Calculated properties

antipolar Pbca phase of Hf0.5Zr0.5O2 with Y substituted on 12.5% of the cation sites and 3.12% of the O sites vacant for charge compensation, Hf14Zr14Y4O62 SQS supercell, one configuration, matched to the polar phase's (001) plane at 0% biaxial strain, own lowest-energy orientation
functional: HSE06 on r2SCAN+rVV10 geometries
remark: not checked against measurements
computed bandgap (counting any defect levels): 5.32 eV